Simulation summary

## tetragonal YSc2Ge (P4_2/n)
DFT-r2SCAN results
ΔHf: -0.57 eV/atom

## CrThN2 (P4/mmm)
DFT-r2SCAN results
ΔHf: -1.37 eV/atom